In3BP3As [No. 156] by DFT (LDA) → theoretical VBM–CBM gap 0.00 eV
Be2Mg3SSe4 [No. 119] by evGW@r2SCAN → theoretical smallest direct gap 4.673 eV